Calculated properties

compound & space group & system & functional & remark & result \\
\hline
CaLaPd2As2 & P-3m1 & - & r2SCAN meta-GGA & - & average volume per atom 21.9 A^3/atom \\
ordered In0.5Al0.5Ag3 & P4/mmm, #123 & - & PET-MAD-S 1.6 (machine-learned potential) & - & bulk modulus B0 80 GPa \\
NiAg8 & I4/mmm, #139 & - & WC & - & average volume per atom 16.2 A^3/atom \\
SrCa3Pb2Sn2O12 & P1, #1 & - & HSE06 hybrid DFT & doubtful & hole eff. mass (directional harmonic avg.) 1.082 m₀ \\
ordered Ge0.5Si0.5O2 & P2221, #17 & - & HSE06 hybrid DFT & - & calculated VBM–CBM gap 6.52 eV \\
BaSrBi2O2Te3 & Cm, #8 & - & GGA-PBEsol & - & minimum optical phonon frequency ω_min at the Γ point (imaginary modes negative) 43.93 cm-1 \\
WMoO4 & Cmmm & -2.25% uniaxial strain along [001], other dimensions held & GGA-PBEsol & - & density of states N(E) averaged over approximately EF ± 0.2 eV 0.256 states/eV per atom; Drude ħω_p (rms average over x, y and z) 4.114 eV; ρ0λ averaged over transport directions 16.56 10⁻¹⁶ Ω m²; uniaxial stress (tension positive) -12.10 GPa \\
Cd2Hg2SeS2Te & Pm, #6 & -2% uniaxial strain along [010] & SevenNet-l3i5 (machine-learned potential) & - & minimum optical phonon frequency ω_min at the Γ point (imaginary modes negative) 17.71 cm-1 \\